Simulation summary

With PBEsol ΔSCF on r²SCAN+rVV10 geometries, we obtain for a C atom (in C7H18NSi, which has no bond to the surface; bonded to 3 H and Si; one of 3 alike) of reacted trimethyl(pyrrolidino)silane (turned into C7H18NSi (with H from the slab, with no bond to the surface)) on amorphous SiO2 with 4.1 OH per nm² (coverage 0.69 per nm²) (remark: not checked against measurements; one small patch, and a learned potential made the glass; the surface is metastable, as it has a lower form; other products may be lower) a core-level C 1s binding-energy shift (relative to C bonded to 3 H and Si in gaseous SiMe3(NC4H8)) of 0.85 eV.

With transition-state theory on optB88-vdW//r²SCAN+rVV10 (no better than guessing on published processes), we obtain for the initial uptake of MoO2Cl2 after the inhibitor butanethiol (100 Pa; a layer with a one-molecule gap in each cell wherever it stays) on a-WO3 (4.1 OH/nm², model of W native oxide) vs. a-HfO2 (6.7 OH/nm²) (precursor pressure at the surface 10 Pa) (remark: r2SCAN+rVV10 missed its lab check on sticking probabilities; first steps on ideal surfaces, not a film's selectivity; one patch of a glass that a learned potential made; the limits are for a further step that takes 1 s or no time; this approach missed its lab check on selectivity; uptake on oxidised W is rough) a lower limit of log10 of the uptake rate on oxidised W over that on HfO2 at 250 °C of -2.3 and an upper limit of log10 of the uptake rate on oxidised W over that on HfO2 at 250 °C of -0.5.

Calculations on the gas-phase dissociation SiMe2(OSiMe3)2⁺ → SiMe2(OSiMe3) + OSiMe3⁺ (rearranged) (parent molecule: octamethyltrisiloxane) with ωB97M-V//ωB97X-D3(BJ) (remark: not checked against measurements) yield a fragmentation energy at 0 K of 3.15 eV.

Calculations on TiO2 (anatase, 8 f.u.) with Ti partially replaced by 1 Gd and 1 Ta (most stable arrangement identified, cell fully relaxed at 0 GPa) with r²SCAN+rVV10 (remark: this method missed its lab check; these methods wrongly put other TiO2 phases below rutile) yield a relative phase energy E − E(rutile) of -25.4 meV per formula unit.

With r²SCAN molecular dynamics, we obtain for one impact of a neutral 8 eV He atom on bare W(100) (incident along the normal, on a line that passes 1.18 Å from W at the top and 1.37 Å from W 1.5 Å below the top, slab at 0 K, depths below the host's highest atom, negative above it) (remark: one trajectory, not a mean) a change in potential energy ΔU at t = 23.8 fs of 5.51 eV, a change in potential energy ΔU at t = 25.9 fs of 6.56 eV, a change in potential energy ΔU at t = 37.1 fs of 3.65 eV, a change in potential energy ΔU at t = 45.8 fs of 1.18 eV, a change in potential energy ΔU at t = 53.2 fs of 0.52 eV and a change in potential energy ΔU at t = 60.3 fs of 0.55 eV.

With scalar-relativistic Hartree-Fock, we obtain for a single gas-phase pair of neutral Na and Cs atoms (lowest-energy state found, with respect to the isolated atoms) (remark: not checked against measurements; the basis may hold a barely bound electron too tightly) an energy relative to the separated atoms at R = 0.35 Å of 3035.3 eV.

Calculations on Pca2₁ HfO2 with Gd on 3.12% and Nb on 3.12% of the cation sites (zero external stress, random alloy modelled by one Hf30GdNbO64 SQS) with r²SCAN+rVV10 yield a Born effective charge Z* of Gd (average) of 4.06 e, a Born effective charge Z* of Hf (average) of 5.22 e, a Born effective charge Z* of Nb (average) of 6.15 e and a Born effective charge Z* of O (average) of -2.61 e.

With HSE06 on r²SCAN+rVV10 geometries, we obtain for w-MgSe with a 180° domain wall on (11-20) (armchair-type inversion domain boundary (IDB)) (remark: not checked against measurements) an areal energy density of the domain wall of 81.7 mJ/m² and a domain-wall sideways-motion barrier per unit area (entire wall advancing one step) of 93.5 mJ/m².